{"compound": "amorphous InGaZnO4 (cooled at 3 K/ps)", "system": "O atom (neighbours Ga at 1.82 Å (which has 4 O), Ga at 1.87 Å (3 O), In at 2.08 Å (5 O); 2.58 Å from the defect) at an O vacancy holding one H (charge -1; as H on metal; the missing O was bonded to 1 In and 2 Ga; nearest metals Ga at 1.6 Å, In at 1.6 Å, Ga at 2.2 Å, In at 3.1 Å and Ga at 3.6 Å)", "method": "r²SCAN", "remark": "not checked against measurements; a learned potential made the glass; metals trap two of the electrons, and in HSE06 such forms are almost never as stable as charge +1; without the cell's charged background, about 0.2 eV higher per unit of positive charge; with the core hole its sign may differ", "initial-state O 1s core-level binding energy shift relative to the O average in the defect-free film [eV]": -0.19, "defect-induced initial-state shift in the O 1s binding energy of the same atom [eV]": -0.38}